First-principles data

Ca3 Pd2 (space group Immm) by GGA-PBEsol (remark: without LO-TO splitting) -> highest zone-center phonon frequency 212 cm-1
Cr1 Hf2 In1 (space group P4/mmm) by PBEsol+DMFT -> largest lasting moment of a d shell in the paramagnet 0.348 μB, largest instantaneous moment of a d shell 1.880 μB, mass enhancement of the quasiparticles 1.210